First-principles data

r2SCAN predicts that β-sodium disulfide has an E(VB) − E(VB−1) of 0.00 eV.